{"formula": "purple plague (AuAl2)", "case": "Mg dopant on an Al site (Mg_Al), 6.25% Mg", "xc": "DFT (PBEsol)", "density of states N(E) averaged over approximately EF ± 0.4 eV [states/eV per atom]": 0.293}
{"formula": "cubic PuRu (110) surface", "sg": "Pm-3m, #221", "case": "9.4 Å film", "xc": "WC", "remark": "doubtful", "density of states N(E) averaged over approximately EF ± 0.2 eV [states/eV per atom]": 2.721, "spin polarization near EF [%]": 73.95, "largest on-site spin moment [μB]": 4.731}
{"formula": "rhombohedral CoTl2GeO6", "sg": "R3, #146", "xc": "N12", "density of states N(E) averaged over approximately EF ± 0.4 eV [states/eV per atom]": 0.321, "spin polarization near EF [%]": -69.28, "largest on-site spin moment [μB]": 2.524}
{"formula": "Hf5Mo5Ge6", "sg": "P321", "xc": "DFT (r2SCAN)", "length of lattice vector a [Å]": 7.724, "c-axis length [Å]": 5.292}
{"formula": "Li3PrSb2", "sg": "P-3m1", "case": "(10-10) surface, 3.9 Å film", "xc": "PBEsol+U+SOC", "work function [eV]": 3.15}
{"formula": "B19 MoRh", "sg": "Pmma", "case": "(001) surface, 4.8 Å film", "xc": "optB88-vdW", "remark": "doubtful: it includes the strain energy of another functional's geometry", "surface energy [J m⁻²]": 2.47}
{"formula": "hexagonal HfN (10-10) surface", "sg": "P63/mmc, #194", "case": "8.1 Å film", "xc": "DFT (PBEsol)", "work function [eV]": 3.81, "observed": "HfN (Fm-3m): work function = 3.7 eV"}
{"formula": "Cs2Rh2NiS4", "sg": "Fmmm", "case": "(110) surface, 7.6 Å film", "xc": "DFT (LDA)", "calculated Eg [eV]": 0.00}
{"formula": "trigonal NbSn3S8", "sg": "P3m1, #156", "case": "I dopant on a S site (I_S) (site 3 of 8), 1 in 24", "xc": "PBEsol+DMFT", "remark": "doubtful: the cells may differ in a second way, such as a distortion that only some of them made, so their differences needn't come from the stated change", "largest paramagnetic-state d-shell local moment at long times [μB]": 0.348}
{"formula": "Pb5SnS3Se3", "sg": "P3m1", "case": "Sb substituting for S (site 1 of 3), 1 in 9", "xc": "hybrid DFT (HSE06)", "remark": "doubtful", "cell spin magnetic moment [μB]": 1}
{"formula": "triclinic Fe6Pd3PtNi4", "sg": "P1, #1", "xc": "DFT (r2SCAN)", "density of states N(E) averaged over approximately EF ± 0.4 eV [states/eV per atom]": 0.745, "spin polarization near EF [%]": -64.77, "largest on-site spin moment [μB]": 3.158, "Fe3Pt2Ni2–Fe3Pd2Ni2 mixing energy (C2/m endmembers as reference) [meV/atom]": -1.751}
{"formula": "rhombohedral TiCuAl5", "sg": "R3m, #160", "xc": "DFT (r2SCAN)", "density of states N(E) averaged over approximately EF ± 0.4 eV [states/eV per atom]": 0.554}
{"formula": "monoclinic Sr2CaGeTe4", "sg": "P2/m, #10", "xc": "hybrid DFT (HSE06)", "length of lattice vector a [Å]": 7.915, "lattice parameter b [Å]": 4.552, "c-axis length [Å]": 7.903, "calculated density [g/cm^3]": 4.936, "avg. NN distance rNN [Å]": 3.163, "mean separation ⟨d⟩ between germanium and its 6 closest neighbors [Å]": 3.099}
{"formula": "orthorhombic YSc6Se7S", "sg": "Pmm2, #25", "case": "far pair", "xc": "DFT (PBEsol)", "density of states N(E) averaged over approximately EF ± 0.4 eV [states/eV per atom]": 0.434, "defect–defect interaction energy (negative if attractive) [eV]": 0.228}
{"formula": "anti-CdCl2-type Cs2O (11-20) surface", "case": "6.2 Å film", "xc": "SevenNet-l3i5 (machine-learned potential)", "surface energy [J m⁻²]": 0.25}
{"formula": "tetragonal TaCo8 (110) surface", "sg": "I4/mmm, #139", "case": "10.6 Å film", "xc": "DFT (PBEsol)", "work function [eV]": 4.68}